Calculated properties

Within rev-vdW-DF2, the reaction Al(N(CH3)2)(iPr-amd)* → Al(iPr-amd)* + N(CH3)2* on Al-terminated Ni2Al3(10-11) (iPr-amd: N,N'-diisopropylacetamidinate) is found to have a length of the breaking Al-N bond in the transition state of 2.52 Å, a magnitude of the imaginary vibrational wavenumber at the saddle point, slab kept rigid of 91 1/cm, a net adsorbate charge at the transition state from Bader analysis of -2.32 e and a ZPVE correction to the forward barrier height of -0.03 eV. the reaction Al(N(CH3)2)(Me-amd)* → Al(Me-amd)* + N(CH3)2* on Al-terminated NiAl(100) (Me-amd: N,N'-dimethylacetamidinate) was studied in rev-vdW-DF2, where its length of the breaking Al-N bond in the transition state equals 2.52 Å, its magnitude of the imaginary vibrational wavenumber at the saddle point, slab kept rigid equals 75 1/cm and its ZPVE correction to the forward barrier height equals -0.08 eV. the reaction Al(N(CH3)3)* → Al* + N(CH3)3* on Al-terminated D023-ZrAl3(110) was studied in rev-vdW-DF2, where its length of the breaking Al-N bond in the transition state equals 3.15 Å, its magnitude of the imaginary vibrational wavenumber at the saddle point, slab kept rigid equals 36 1/cm, its net adsorbate charge at the transition state from Bader analysis equals 0.04 e and its ZPVE correction to the forward barrier height equals -0.06 eV.